Simulation summary

At the r2SCAN-D4//ωB97X-D3(BJ) level, the gas-phase dissociative electron attachment e⁻ + AlCl(NMe2)2 → Al(NMe2)2⁻ + Cl (remark: not checked against measurements) shows a thermochemical threshold at 0 K of 4.09 eV. At the PBE0-D3(BJ)//ωB97X-D3(BJ) level, the electron-induced ion-pair dissociation of gaseous HfCl4(CO) into CO⁺ and HfCl4⁻ (remark: not checked against measurements) shows a thermochemical threshold at 0 K of 13.13 eV. At the r2SCAN-D4//ωB97X-D3(BJ) level, the gas-phase electron-impact dissociative ionization TiCl3(OSiH3) + e⁻ → Cl⁺ + TiCl2(OSiH3) + 2e⁻ (remark: not checked against measurements) shows a thermochemical threshold at 0 K of 17.30 eV. At the CCSD(T)//ωB97X-D3(BJ) level, the gas-phase electron-impact dissociative ionization BH2(NH3) + e⁻ → H⁺ + BH(NH3) + 2e⁻ (remark: not checked against measurements; a ground state's spin is unsure; spin-contaminated) shows a thermochemical threshold at 0 K of 17.75 eV. According to B2GP-PLYP-D3(BJ)//ωB97X-D3(BJ), the gas-phase ion-pair formation e⁻ + MgCl(OEt) → Mg(OEt)⁺ + Cl⁻ + e⁻ (remark: not checked against measurements) has a thermochemical threshold at 0 K of 8.52 eV. At the ωB97M-V//ωB97X-D3(BJ) level, the gas-phase dissociative electron attachment e⁻ + W(CO)4(SMe2) → W(CO)3(SMe2)⁻ + CO (remark: not checked against measurements) shows a thermochemical threshold at 0 K of 0.69 eV. According to r2SCAN-D4//ωB97X-D3(BJ), the gas-phase dissociative ionization e⁻ + Ta(O)Me3 → TaMe3 + O⁺ + 2 e⁻ (remark: not checked against measurements; a ground state's spin is unsure) has a thermochemical threshold at 0 K of 22.44 eV. According to PBE0-D3(BJ)//ωB97X-D3(BJ), the gas-phase dissociative electron attachment e⁻ + Zr(NH2)(NMe2)2 → Zr(NMe2)2⁻ + NH2 (remark: not checked against measurements) has a thermochemical threshold at 0 K of 4.06 eV. At the CCSD(T)//ωB97X-D3(BJ) level, the gas-phase dissociative ionization e⁻ + SnMe2I2 → SnMe2I⁺ + I + 2 e⁻ (remark: not checked against measurements) shows a thermochemical threshold at 0 K of 9.59 eV. According to B2GP-PLYP-D3(BJ)//ωB97X-D3(BJ), the gas-phase dissociative ionization e⁻ + Pt(cod) → Pt + cod⁺ + 2 e⁻ (cod: 1,5-cyclooctadiene) (remark: not checked against measurements; a ground state's spin is unsure) has a thermochemical threshold at 0 K of 11.26 eV. According to r2SCAN-D4//ωB97X-D3(BJ), the gas-phase dissociative electron attachment e⁻ + B(OiPr) → B⁻ + OiPr (remark: not checked against measurements) has a thermochemical threshold at 0 K of 5.57 eV. At the CCSD(T)//ωB97X-D3(BJ) level, dissociative electron ionization of gaseous SnO(OH)2 to OH, rearranged SnO(OH)⁺ and 2e⁻ (remark: not checked against measurements) shows a thermochemical threshold at 0 K of 11.92 eV. According to B2GP-PLYP-D3(BJ)//ωB97X-D3(BJ), dissociative electron attachment to gas-phase C2H5I forming CH3⁻ and CH2I (parent molecule: iodoethane) (remark: not checked against measurements) has a thermochemical threshold at 0 K of 3.78 eV. At the B2GP-PLYP-D3(BJ)//ωB97X-D3(BJ) level, the electron-induced ion-pair dissociation of gaseous Mo(CO)3(PH3) into PH3⁺ and Mo(CO)3⁻ (remark: not checked against measurements) shows a thermochemical threshold at 0 K of 9.78 eV. At the B2GP-PLYP-D3(BJ)//ωB97X-D3(BJ) level, the gas-phase dissociative ionization e⁻ + SiH3(CH2tBu) → SiH2(CH2tBu)⁺ + H + 2 e⁻ (remark: not checked against measurements) shows a thermochemical threshold at 0 K of 10.55 eV. According to r2SCAN-D4//ωB97X-D3(BJ), the gas-phase ion-pair formation e⁻ + Sn(OH)(acac) → Sn(OH)⁺ + acac⁻ + e⁻ (acac: acetylacetonato) (remark: not checked against measurements) has a thermochemical threshold at 0 K of 7.98 eV. According to r2SCAN-D4//ωB97X-D3(BJ), the Cl⁻ + InCl2(OH2)⁺ ion-pair channel of gas-phase InCl3(OH2) under electron impact (remark: not checked against measurements) has a thermochemical threshold at 0 K of 7.58 eV. At the B2GP-PLYP-D3(BJ)//ωB97X-D3(BJ) level, the Cl⁻ + SiCl2(NH3)⁺ ion-pair channel of gas-phase SiCl3(NH3) under electron impact (remark: not checked against measurements) shows a thermochemical threshold at 0 K of 6.44 eV. At the B2GP-PLYP-D3(BJ)//ωB97X-D3(BJ) level, the gas-phase dissociative electron attachment e⁻ + HfCl3(NEt2) → HfCl2(NEt2) + Cl⁻ (remark: not checked against measurements) shows a thermochemical threshold at 0 K of 1.87 eV. According to r2SCAN-D4//ωB97X-D3(BJ), the gas-phase ion-pair formation e⁻ + SnCl2(SMe2) → SnCl(SMe2)⁺ + Cl⁻ + e⁻ (remark: not checked against measurements) has a thermochemical threshold at 0 K of 6.70 eV. According to ωB97M-V//ωB97X-D3(BJ), the gas-phase dissociative ionization e⁻ + BCl(NMe3) → B(NMe3) + Cl⁺ + 2 e⁻ (remark: not checked against measurements) has a thermochemical threshold at 0 K of 17.93 eV. According to PBE0-D3(BJ)//ωB97X-D3(BJ), the gas-phase dissociative ionization e⁻ + SeCl(OiPr) → SeCl + OiPr⁺ (rearranged) + 2 e⁻ (remark: not checked against measurements) has a thermochemical threshold at 0 K of 7.95 eV. At the CCSD(T)//ωB97X-D3(BJ) level, the reaction SiCl2(OH)2(g) + e⁻ → SiCl(OH)2(g) + Cl⁻(g) (remark: not checked against measurements) shows a thermochemical threshold at 0 K of 1.41 eV. According to PBE0-D3(BJ)//ωB97X-D3(BJ), the gas-phase dissociative electron attachment e⁻ + nPrCOOH → CH3CH2CH2CO2 + H⁻ (parent molecule: butyric acid) (remark: not checked against measurements) has a thermochemical threshold at 0 K of 3.85 eV. At the r2SCAN-D4//ωB97X-D3(BJ) level, the gas-phase dissociative electron attachment e⁻ + HiPr-fmd → (CH3)2CHNHCHNC(CH3)2 + H⁻ (parent molecule: N,N'-diisopropylformamidine) (remark: not checked against measurements) shows a thermochemical threshold at 0 K of 2.63 eV. According to ωB97M-V//ωB97X-D3(BJ), the gas-phase dissociative ionization e⁻ + Ru(chd)(CO)2 → Ru(CO)2⁺ + chd + 2 e⁻ (chd: 1,3-cyclohexadiene) (remark: not checked against measurements) has a thermochemical threshold at 0 K of 9.90 eV. According to PBE0-D3(BJ)//ωB97X-D3(BJ), the gas-phase dissociative ionization e⁻ + SnH(OMe) → SnH + OCH3⁺ (rearranged) + 2 e⁻ (remark: not checked against measurements) has a thermochemical threshold at 0 K of 10.47 eV. At the r2SCAN-D4//ωB97X-D3(BJ) level, the gas-phase dissociative ionization e⁻ + GeMe(OH)2 → Ge(OH)2⁺ + CH3 + 2 e⁻ (remark: not checked against measurements) shows a thermochemical threshold at 0 K of 10.50 eV. At the ωB97M-V//ωB97X-D3(BJ) level, the gas-phase dissociative electron attachment e⁻ + Ti(MeCp)F3 → Ti(MeCp)F2⁻ + F (remark: not checked against measurements; a ground state's spin is unsure) shows a thermochemical threshold at 0 K of 4.63 eV. At the PBE0-D3(BJ)//ωB97X-D3(BJ) level, dissociative electron ionisation of an isolated SnHI3 molecule into SnHI2⁺, atomic iodine and 2 outgoing electrons (remark: not checked against measurements) shows a thermochemical threshold at 0 K of 10.08 eV. According to PBE0-D3(BJ)//ωB97X-D3(BJ), the gas-phase dissociative ionization e⁻ + SiH2(tBu) → SiH2 + tBu⁺ + 2 e⁻ (remark: not checked against measurements) has a thermochemical threshold at 0 K of 9.17 eV. According to B2GP-PLYP-D3(BJ)//ωB97X-D3(BJ), the gas-phase dissociative ionization e⁻ + AlMe2(SiH3) → AlMe2 + SiH3⁺ + 2 e⁻ (remark: not checked against measurements) has a thermochemical threshold at 0 K of 10.98 eV.